First-principles data

r2SCAN+D4 predicts that a (100)-oriented surface of MgHg₂Zn₂Se₅ (space group I-4m2) (d_slab = 4.2 Å) has an ionization potential of 5.8 eV.
hybrid DFT (HSE06) predicts that Zr₄Os (space group P-1) has a calculated energy gap of 0.0 eV.
hybrid DFT (HSE06) gives the V(Se)[0] defect in Cd₄SSe₂Te (space group Amm2) (calculated in a cell of 32 atoms) a calculated widest DOS gap near the Fermi level EF of 1.556 eV and a calculated HOMO-LUMO energy gap ΔEHL of 1.556 eV.
hybrid DFT (HSE06) predicts that a film with its surfaces parallel to the (100) planes of YIr₂P₂ (approximately 8 Å thick, indexed in the ordered unit cell, with Pt on the outermost Ir sites) has a calculated energy gap of 0.0 eV.
BEEF-vdW predicts that a substitutional bismuth atom in Al (space group I4/mmm) (1 in every 36 substituted) has a ΔE_sub of 1.8 eV.
HLE16 predicts that a (001)-oriented surface of CoPSe (space group Pbca) (d_slab = 5.5 Å) (remark: doubtful: the gap is so narrow that the bands may be crossed or inverted) has a calculated minimum direct energy gap of 0.103 eV.
DFT (r2SCAN) gives a (010)-oriented surface of Ag₂PdF₄ (space group P2₁/c) (d_slab = 8.7 Å) an electron affinity (EA) of 4.6 eV.
MACE-MPA-0 (machine-learned potential) gives CaLa2Ni2 (space group Cmmm) a formation energy per atom of -0.3 eV atom⁻¹.
HSE12s gives a (101)-oriented surface of Mg₅Ag₄Cu (space group P4/mmm) (d_slab = 12.6 Å) (remark: doubtful: it includes the strain energy of another functional's geometry) an E_surf of 1.0 J/m².
DFT (PBEsol) predicts that a (10-10)-oriented surface of YNiSn (space group P-62m) (d_slab = 18.7 Å) has an E_surf of 1.5 J/m².
DFT (r2SCAN) predicts that a (110)-oriented surface of BiTeS (space group C2/m) (d_slab = 16.4 Å) (remark: doubtful: it includes the strain energy of another functional's geometry) has an E_surf of 0.3 J/m².
HSEsol+SOC predicts that a (11-20)-oriented surface of InGa₃PAs₃ (space group R3m) (d_slab = 8.1 Å) has an electron affinity (EA) of 3.8 eV.
hybrid DFT (HSE06) predicts that a (11-20)-oriented surface of SrOs₂O₆ (space group P-31m) (d_slab = 10.6 Å) (remark: doubtful: the cells may differ in a second way, such as a distortion that only some of them made, so their differences needn't come from the stated change) has a calculated energy gap of 0.3 eV.
r2SCAN+SOC gives Zr substituting for Nb (site 2 of 2) in TaNb5Ir2 (space group P-4m2) (1 in 20) a N(E) within ~0.4 eV of EF of 0.624 states/eV per atom.
DFT (r2SCAN) predicts that a (11-20)-oriented surface of AlB₃P₂As₂ (space group P3m1) (d_slab = 5.1 Å) has an ionization potential of 5.5 eV.
DFT (r2SCAN) gives a (100)-oriented surface of MgPd₈ (space group I4/mmm) (d_slab = 16.5 Å) an electron work function of 4.6 eV.
GFN1-xTB (tight binding) gives the Tiᵢ[0] defect in Ti₂S₃ (space group P-31c) (calculated in a cell of 40 atoms) a N(E) within ~0.4 eV of EF of 2.734 states/eV per atom.
DFT-LDA gives a (10-11)-oriented surface of RuIr₄ (space group R-3m) (d_slab = 7.0 Å) an electron work function of 5.3 eV.
hybrid DFT (HSE06) predicts that the Hᵢ[0] defect in Ga₉NAs₈ (space group P31m) (calculated in a cell of 36 atoms) (remark: doubtful) has a total spin moment ms of the cell of 0.500 Bohr magnetons and a largest atomic spin magnetic moment of 0.129 Bohr magnetons.
DFT (PBEsol) gives the (100) surface of ScMo5 (space group C2/m) (9.6 Å film) a N(E) within ~0.2 eV of EF of 1.083 states/eV per atom.
DFT (r2SCAN) gives the Ru(Ta) defect in M'-YTaO₄ (space group P2/c) (1 of 4 replaced) a ΔE_sub of 7.9 eV.
DFT-LDA predicts that a (010)-oriented surface of TiSi (space group Cmcm) (d_slab = 4.7 Å) has a N(E) within ~0.2 eV of EF of 0.631 states/eV per atom.
PET-OMAD-S (machine-learned potential) gives a (110)-oriented surface of BaSrAl₂ (space group Cmcm) (d_slab = 13.1 Å) an E_surf of 0.6 J/m².
SevenNet-0 (machine-learned potential) gives the Hf(Ti) defect in TiIr₂Ga (space group P4/mmm) (1 of 8 replaced) a ΔE_sub of -0.1 eV.